We ran HSE06 ΔSCF on r2SCAN geometries on an O atom (of a hydroxyl; neighbours Zn at 1.93 Å (which has 4 O), In at 2.25 Å (5 O), In at 2.33 Å (4 O); H at 0.973 Å; 0.97 Å from the defect) at interstitial H (charge -1; as a hydroxyl; nearest metals Zn at 2.4 Å, Ga at 2.6 Å, In at 2.6 Å, In at 2.9 Å and Zn at 3.2 Å) in a-InGaZnO4 (remark: a learned potential made the glass; it may ionize in a larger cell; metals trap two of the electrons, and in HSE06 such forms are almost never as stable as charge +1; includes a lasting rearrangement of the glass; without the cell's charged background, about 0.2 eV higher per unit of positive charge) and found that its ΔBE(O 1s) relative to the O mean in the defect-free film is 1.16 eV.